| compound | symmetry | method | ∂E$_g$/∂p [meV/GPa] | calculated band-gap deformation potential dE_g/d ln V [eV] | calculated volume deformation potential of the minimum direct band gap [eV] | bulk modulus −V(∂P/∂V) [GPa] |
|---|---|---|---|---|---|---|
| (C$_4$H$_6$O$_2$N$_2$)(C$_2$H$_2$O$_4$)·2H$_2$O | P$\bar{1}$ | r2SCAN+rVV10 | 33.6 | -0.57 | -0.32 | 16.9 |
| NaLa(SO4)2·H2O | P3121 | DFT-r2SCAN | 107 | -5.72 | -5.84 | 53.6 |